DFT results

Task: estimate the DFT-PBEsol result for the band of the Si-Cl stretch of Cl bonded to Si (mixed with the motion of the slab's own bonds; 3 modes per cell) at the reacting site after the step SiH2Cl2(g) → SiH2Cl* + Cl* (at two bonded surface atoms (bare Si and bare Si)) on otherwise H-passivated (110) surface of Si (1.3 nm² cell) (remark: not checked against measurements; the product may have lower forms).
Answer: integrated IR absorption intensity per cell, polarised along the surface normal 35 km/mol

Q: What does DFT (r2SCAN) give for an extra Cl atom in amorphous Ru70Ta30 (in one cell, at the most stable site, with nearby atoms Ru 2.30, Ru 2.35, Ru 2.41, Ta 2.51, Ta 2.59, Ru 2.74, Ta 3.00, Ta 3.06 Å away, without zero-point energy) (remark: not checked against measurements; a most stable site has a host atom moved to another place, and a lower one may have been missed; a learned potential made the glass)?
A: The absorption energy per atom at the most stable site relative to Cl₂ gas is 1.46 eV.

Q: What does hybrid DFT (HSE06) give for the Sr_Zr–V_O complex in monoclinic zirconium(IV) oxide (P2₁/c) (charge -1, spin 1/2, on the O site with 3 Zr at a mean 2.09 Å, about C1 symmetry, nucleus: Zr with 6 O at 2.00 to 2.28 Å, 3.59 Å from the atom with the most spin) (remark: not checked against measurements; the sign means little, as η is near 1)?
A: The quadrupole interaction constant eQV_zz/h for zirconium-91 is -48.5 MHz and the EFG asymmetry parameter η is 1.

Task: estimate the rev-vdW-DF2 result for the band of the symmetric stretch of H bonded to Mo and Si (mixed with the antisymmetric stretch of H bonded to Mo and Si; 2 modes per cell) at the reacting site before the step SiH2Cl* → SiH2* + Cl* (earlier: SiH2Cl2 dissociates at its bond to Cl) on bare (110)-oriented Mo (1.1 nm² cell) (remark: such values missed their lab check in r2SCAN+rVV10).
Answer: harmonic vibrational frequency (intensity-weighted average) 1484 1/cm

Q: What does HSE06+rVV10 on r²SCAN+rVV10 geometries give for Ga adatom on free-standing 1H-WSe₂ monolayer with a WSe_3 vacancy cut from the upper face, one W removed with three of its Se neighbours (where it lands from above, in a periodic sheet of 77 atoms)?
A: The ε_HOMO relative to E_vac on the atom's side is -5.14 eV and the lowest unoccupied eigenvalue aligned to the electrostatic vacuum potential on the atom's side is -4.34 eV.

Task: estimate the hybrid DFT (HSE06) result for N replacing O near the interface of an amorphous HfO₂ layer on amorphous In₃GaZn₂O₈ (6.4 Å into the amorphous In3GaZn2O8 from interface 1, at a site bonded to 1 Ga + 2 In + 1 Zn) (remark: one site in one model).
Answer: integrated spin density in charge state +2 1 μ_B, shortest bond length of the N atom, to O, charge state +2 1.329 Å, IAO charge of the N atom, charge state +2 -0.30 e and Hirshfeld spin population of the most spin-polarized atom, N, charge state +2 0.60 μ_B

Task: estimate the DFT (r2SCAN) result for an In atom (bonded to 5 O; 3.40 Å from the defect) at interstitial H (charge +1; as a hydroxyl; nearest metals In at 2.7 Å, In at 2.8 Å, Zn at 2.8 Å, In at 2.9 Å and In at 3.1 Å) in amorphous In-Zn oxide (In:Zn = 2:1) (remark: such values missed their lab check, which had only other elements; a learned potential made the glass).
Answer: ¹¹⁵In NQCC (C_Q) 278 MHz and EFG asymmetry parameter η 0.57

Task: estimate the HISS result for H-decorated B_Si near the (001) Si–HfO₂ interface (0.0 Å into the amorphous HfO2 from interface 1, the upper (001) face of Si against HfO2) (remark: one site in one model; the passivant doesn't stay bonded at the defect; not checked against measurements).
Answer: H binding energy at fixed charge state q = 0 (free-atom reference, positive = bound) 3.24 eV, H binding energy at fixed charge state q = -1 (free-atom reference, positive = bound) 1.43 eV and E_b vs. free H atom (E_F = E_C of Si, positive if bound) 2.52 eV

Q: What does ωB97M-V//r²SCAN+rVV10 give for the etch step *OH + *OH → *O + H2O(g) (H2O forming from OH and a neighbouring OH; once the site has reacted with 2 HBr) on clean (100) surface of NiO (1.38 nm² cell) (remark: not checked against measurements; a higher saddle may lie on the way; includes a rearrangement after desorption; no Hubbard U; the initial surface may have a lower form)?
A: The highest overall barrier between any state and a later state, with the desorption step counted is 2.08 eV.

Task: estimate the DFT (r2SCAN) result for an O atom (bonded to 3 In and 1 Zn; 3.12 Å from the defect) at an O vacancy (charge 0; the missing O was bonded to 4 In; nearest metals In at 1.9 Å, In at 2.3 Å, In at 2.5 Å, In at 2.7 Å and Zn at 3.1 Å) in amorphous In-Zn-O with In:Zn = 5:1 (remark: not checked against measurements; a learned potential made the glass; it may ionize in a larger cell; with the core hole its sign may differ).
Answer: initial-state contribution to the O 1s binding energy shift from the average over O atoms in the defect-free film 0.28 eV and defect-induced initial-state shift in the O 1s binding energy of the same atom 0.12 eV

Task: estimate the PBEsol ΔSCF on r²SCAN+rVV10 geometries result for a surface Hf atom (bonded to 7 O and F; 5.5 Å below the adsorbate-free surface's top heavy atom) beside intact adsorbed NMe3 on fluorinated (1̄11) surface of monoclinic HfO₂ with 18.3 F atoms per nm² (coverage 0.76 per nm²) (remark: its lab check passed, but had no case like this; the surface is metastable, as it has a lower form; a bond of the surface opens; less sure for a transition metal in a compound).
Answer: Hf 4f7/2 core-level shift with respect to the substrate line 0.09 eV

Task: estimate the RPBE result for lateral Bi diffusion within the coincidence-lattice interface of Rh(111) on Ti-terminated TiN(111) (matched at 16:13 surface cells, rotated by 13.9°, TiN strained by -0.4% and -0.4%) (remark: the same calculation in r2SCAN missed its lab check; an idealized interface).
Answer: E_seg relative to the most stable bulk Rh site (negative = bound) -0.45 eV